Simulation summary

CdZnNi2F8 (Cmmm) by hybrid DFT (HSE06) → sizes of the largest moments within atomic spheres (Ni) 1.76 μB
VSbO4 (Pnna) by DFT (r2SCAN) → hole mass (along a) 1.1 m_e, hole mass (along b) 2.5 m_e, hole mass (along c) 3.8 m_e